Computed values

gaseous NC4H8, name: the neutral radical of the pyrrolidino ligand
functional: binary-encounter-Bethe (BEB) theory on G0W0 levels//ωB97X-D3(BJ)
remark: not checked against measurements
E(σ_max) for electron-impact ionization: 75 eV

unpassivated clean GaSb(110) surface, neutral Se atom on Sb's site, 1.58 nm² cell
functional: r2SCAN+rVV10
Bader charge of the Se atom in the top atomic layer: -0.78 e
Bader charge of Se in the first subsurface layer: -0.80 e
Bader charge of Se in the second subsurface layer: -0.78 e
q_Bader(Se), fourth atomic layer: -0.78 e
Bader charge of the Se atom in the sixth atomic layer: -0.76 e